GaAlNP in P3m1 | PBEsol | bulk modulus 118 GPa
MgCr2Te4 in Fd-3m, no. 227, at 5 GPa | CHGNet 0.3.0 (machine-learned potential) | bulk modulus 113 GPa